First-principles data

protolytic elimination of H2 from AlH(CH3)2 + CH3SH to form Al(CH3S)(CH3)2 in the gas phase by r2SCAN-D4//ωB97X-D3(BJ) => reaction enthalpy at 298 K -107.5 kJ/mol